DFT results

Formula & Space group & Case & Theory & Remark & Result \\
\hline
MoSe$_2$ & P2$_1$/m, #11 & - & DFT-LDA & doubtful: the average over energy may be far from the value at the Fermi level itself, and can even change the other way & density of states within about 0.2 eV of the Fermi level 0.247 states/eV per atom \\
Ta$_5$W$_3$ & P4/mmm, #123 & ε_[001] = -1.6%, uniaxial & DFT (PBEsol) & - & density of states within about 0.2 eV of the Fermi level 0.875 states/eV per atom; energy relative to the unstrained cell 2.920 meV/atom; uniaxial stress, positive in tension -3.546 GPa \\
Pd3Se4 & C2/m & -0.5% uniaxial strain along [100] & WC & - & density of states within about 0.2 eV of the Fermi level 0.466 states/eV per atom \\
GaLa$_2$Te & P4/mmm, #123 & - & N12 & - & density of states within about 0.2 eV of the Fermi level 0.873 states/eV per atom; mean Fermi velocity 3.077 10⁵ m/s; energy relative to the Cmcm structure 126.5 meV/atom \\
CLu$_3$Tl & Pm-3m, #221 & - & rSCAN & - & density of states within about 0.2 eV of the Fermi level 0.080 states/eV per atom \\
Pd$_3$SSe$_4$Te & P3m1, #156 & - & r²SCAN+rVV10 & - & density of states within about 0.2 eV of the Fermi level 0.415 states/eV per atom \\
AgAuCu$_2$In & R3m, #160 & - & OFR2 & - & density of states within about 0.2 eV of the Fermi level 0.323 states/eV per atom \\
Zn3As2 & R-3c & - & DFT-LDA & - & density of states within about 0.2 eV of the Fermi level 0.051 states/eV per atom \\
Ni$_3$O$_4$ & Cmmm, #65 & under biaxial strain of +1.5% in the (001) plane & MS-PBEl & - & density of states within about 0.2 eV of the Fermi level 0.781 states/eV per atom \\
Ir$_2$Mg$_2$NbTiZn$_2$ & P-4m2, #115 & - & r2SCAN meta-GGA & - & density of states within about 0.2 eV of the Fermi level 0.591 states/eV per atom; shear modulus (Hill average) 54.92 GPa; Young's modulus (Hill average) 147.5 GPa; elastic constant C11 249.2 GPa; elastic constant C12 81.88 GPa; elastic constant C13 136.4 GPa \\
BaCu$_2$Pt$_3$ & P6/mmm, #191 & uniaxially strained by +2.4% along [0001], zero transverse strain & r²SCAN+SOC & - & density of states within about 0.2 eV of the Fermi level 0.430 states/eV per atom; energy relative to the unstrained cell 7.023 meV/atom; uniaxial stress, positive in tension 5.304 GPa \\
Ce2Pt4ZnSn3 & P-4m2 & -0.75% biaxial strain in the (110) plane & SOGGA11 & - & density of states within about 0.2 eV of the Fermi level 1.972 states/eV per atom; spin polarisation near the Fermi level 61.69 %; largest spin moment on one atom 0.666 μB \\
MnRu$_3$ & Pmmn, #59 & under biaxial strain of +2.4% in the (001) plane & r2SCAN meta-GGA & - & density of states within about 0.2 eV of the Fermi level 0.933 states/eV per atom; energy relative to the unstrained cell 28.20 meV/atom; mean in-plane stress, positive in tension 14.16 GPa \\
A15 Cr$_3$Rh & Pm-3n, #223 & under biaxial strain of -1% in the (001) plane & HSE06 hybrid DFT & - & density of states within about 0.2 eV of the Fermi level 0.813 states/eV per atom; energy relative to the unstrained cell 4.510 meV/atom; mean in-plane stress, positive in tension -6.231 GPa \\
Fe$_3$Se$_2$ & Cmcm, #63 & - & DFT (PBEsol) & - & density of states within about 0.2 eV of the Fermi level 1.159 states/eV per atom; spin polarisation near the Fermi level -23.64 %; largest spin moment on one atom 1.672 μB \\
AlFeSi$_2$ & Cmcm, #63 & ε_[001] = +1.5%, uniaxial & DFT-LDA & - & density of states within about 0.2 eV of the Fermi level 0.368 states/eV per atom \\